When an In atom (bonded to 5 O at 2.07 to 2.29 Å) in non-crystalline In–Ga–Zn oxide with [In]:[Ga]:[Zn] = 3:2:1 (defect-free, quenched sample 4) is calculated with HSE06 on r2SCAN geometries (remark: such values missed their lab check, which had only other elements; a learned potential made the glass), the ¹¹⁵In C_Q is 156 MHz.